V2HfSi(110) [Fm-3m, cubic], 6.5 Å film
functional: PBEsol
remark: doubtful
density of states within about 0.2 eV of the Fermi energy: 1.488 states/eV per atom

ordered PdGe0.5Si0.5(100) [P21, monoclinic], 9.9 Å film
functional: RPBE
density of states within about 0.2 eV of the Fermi energy: 0.344 states/eV per atom

Pd [Fm-3m], (110) surface, 16.4 Å film
functional: vdW-DF-C09
density of states within about 0.2 eV of the Fermi energy: 2.192 states/eV per atom

W5Mo2(100) [Fmmm, orthorhombic], 7.9 Å film
functional: PBEsol
density of states within about 0.2 eV of the Fermi energy: 0.954 states/eV per atom

CoNi2Si6 [I4/mmm], (100) surface, 5.7 Å film
functional: PBE
density of states within about 0.2 eV of the Fermi energy: 0.497 states/eV per atom

HFeSe2 [Pnnm], (010) surface, 5.9 Å film
functional: LDA
density of states within about 0.2 eV of the Fermi energy: 0.911 states/eV per atom
spin polarisation in the vicinity of the Fermi level: -62.87 %
maximum spin magnetic moment on a single atom: 1.851 Bohr magnetons

AuIn2, film, in (111) orientation,, about 11 Å thick, with Sn for the outermost In
functional: r²SCAN
remark: doubtful
density of states within about 0.2 eV of the Fermi energy: 0.385 states/eV per atom

CoPtGe2(100) [Pmn21, orthorhombic], 3.6 Å film
functional: revPBE
density of states within about 0.2 eV of the Fermi energy: 0.966 states/eV per atom

orthorhombic nickel monogermanide(010), 5.2 Å film
functional: PBEsol
density of states within about 0.2 eV of the Fermi energy: 0.494 states/eV per atom

PtPdSi(100) [I-4m2, tetragonal], 8.1 Å film
functional: PBEsol
remark: doubtful
density of states within about 0.2 eV of the Fermi energy: 0.419 states/eV per atom

WGeSi [C2/m], (100) surface, 12.0 Å film
functional: r²SCAN
density of states within about 0.2 eV of the Fermi energy: 0.487 states/eV per atom

TiPBr [Pmmn, orthorhombic], 2D sheet, 2 layers
functional: PBE+D3(BJ)
density of states within about 0.2 eV of the Fermi energy: 0.194 states/eV per atom

V [Im-3m], (110) surface, 8.4 Å film
functional: PBEsol
density of states within about 0.2 eV of the Fermi energy: 1.580 states/eV per atom

NiAs-type ScTe [P63/mmc]
functional: PBE
density of states within about 0.2 eV of the Fermi energy: 0.768 states/eV per atom
average band velocity magnitude at EF: 3.454 10⁵ m/s

NiCu2(100) [Immm, orthorhombic], 6.2 Å film
functional: LDA
remark: doubtful
density of states within about 0.2 eV of the Fermi energy: 0.677 states/eV per atom

HfZrSe2Te2 [P2/m], sheet, 1 layer
functional: r²SCAN
density of states within about 0.2 eV of the Fermi energy: 0.107 states/eV per atom